Calculated properties

SbSe₇Sn₄ in P-3m1
functional: r²SCAN+rVV10
formation energy per atom: -0.39 eV atom⁻¹

cubic Laves phase Al₂Tb
functional: r2SCAN meta-GGA
density ρ: 5.84 g/cm³
energy above the lowest-energy combination of other phases: -91 meV per atom
N(EF): 0.73 per eV per atom
expt.: density 5.807 g/cm³ (X-ray density)

CdMg₂O₃ in Immm, wavelength: 193, thickness: 1200, diameter: 40, bias: 3, gap: HSE06, bands: semilocal
functional: AMSET (on r²SCAN's bands)
μe in the photodiode: 126.0 cm²/(V s)
hole drift mobility in the photodiode: 10.3 cm²/(V s)

BeCdSe₂ in Pna2₁
functional: AMSET without the carriers' screening of phonons (r²SCAN's bands fitted to HSE06's, with spin-orbit coupling)
relative contribution of polar optical phonons to hole scattering in the pure crystal at 300 K: 97 %
AMSET p-type PF_best/PF_worst at 300 K and the optimal doping for the best axis: 1.0
p-type PF_max (AMSET, best axis, 300 K): 4.3 μW/(cm K²)
σ (p = 10¹⁹ cm⁻³, 300 K, AMSET): 32 S/cm
AMSET-calculated mobility at 300 K for a hole concentration of 10¹⁹ cm⁻³: 20 cm²/(V s)

CdPd₃Sr₃ in Cmcm
functional: r2SCAN meta-GGA
compression modulus: 50 GPa

Gd₃O₂₄Y₁₃ in P1
functional: r2SCAN meta-GGA
calculated E_gap: 4.41 eV

PtSeSn in P2₁3, temperature: 600, bands: hse06, carriers: holes, doping: 19
functional: r²SCAN's bands fitted to HSE06's (without spin-orbit coupling)
electronic gap of the bands employed (HSE06 hybrid functional): 0.77 eV

AlBF₂O₃Ra in P-62c
functional: r2SCAN meta-GGA
compression modulus: 74 GPa

TmRhO3 in Pnma
functional: r²SCAN+rVV10
cell volume per atom: 10.9 Å^3/atom

D024 HfPt3 in P63/mmc
functional: the Boltzmann equation for a metal (r²SCAN, scaled by Ziman's formula, with PBEsol's spin-orbit correction)
phonon-limited resistivity at 77 K from the Ziman formula (r2SCAN, including any spin-orbit correction): 3.91 micro-ohm cm

Be₂MgSe₃ (010) in Cc
functional: r2SCAN meta-GGA
specific surface energy: 0.52 J/m²

B₄PtRh₄Sr₂ (133) in Fmmm
functional: r2SCAN meta-GGA
specific surface energy: 1.62 J/m²

Ag₂BaS₄Si (100) in I-42m
functional: r²SCAN+rVV10
ionization potential (IP): 5.21 eV

Cu₂GeS₂Te₂Zn in P2₁2₁2
functional: r²SCAN+rVV10 with independent particles and HSE06's gap, where absorption reaches 1 per μm
absorption onset (α = 1 μm⁻¹): 1.02 eV

orthorhombic perovskite CaS₃Zr
functional: r²SCAN+rVV10
compression modulus: 76 GPa

Ni₂Ti₃Zn₃ in R-3m
functional: r2SCAN meta-GGA
compression modulus: 143 GPa

Ge₂P₄Sr₃ in P2₁/c
functional: strained cells' levels (r²SCAN, without spin-orbit coupling)
valence-band deformation potential: 1.5 eV

Ge₂Hg₂PSb₃ in C2
functional: r²SCAN+rVV10
formation energy per atom: 0.09 eV atom⁻¹

BiO₆Ru₂ (0001) in P-31m
functional: r2SCAN meta-GGA
specific surface energy: 0.66 J/m²

C₂InTi₄ (001) in Cmcm
functional: r2SCAN meta-GGA
specific surface energy: 1.74 J/m²

AsGe₃Rh₄ in Pm
functional: r2SCAN meta-GGA
line resistivity at 8 nm linewidth and 300 K (square cross-section, r2SCAN with any spin-orbit coupling correction): 26.4 micro-ohm cm
electron transport relaxation time τtr at 300 K (Drude model, r2SCAN, incl. any SOC correction): 9.1 fs
phonon-limited resistivity at 77 K from the Ziman formula (r2SCAN, including any spin-orbit correction): 9.01 micro-ohm cm
ħω_p (r²SCAN): 3.45 eV
temperature coefficient of the phonon-limited resistivity at 300 K (r2SCAN, with any spin-orbit correction): 0.348 % per K
ratio of worst-direction to best-direction resistivity in r2SCAN, after any SOC correction: 10.68

L21 Co₂FeGa
functional: Meep, on r²SCAN
365 nm extinction ratio as a wire-grid polarizer: 26.9 dB
wire-grid polarizer transmittance at 365 nm: 67 %

Sr-hardystonite (O₇Si₂Sr₂Zn)
functional: r2SCAN meta-GGA
G: 47 GPa
E: 122 GPa

Cd₃O₄Sr in Imm2
functional: r2SCAN meta-GGA
density ρ: 6.18 g/cm³
energy above the lowest-energy combination of other phases: 81 meV per atom
cohesive energy Ec: 3.66 eV atom⁻¹